Simulation summary

RPBE gives L12 MnZn3 (Pm-3m) (no spin) (remark: doubtful) an electronic density of states near the Fermi level (within about 0.4 eV) of 0.918 states/eV per atom.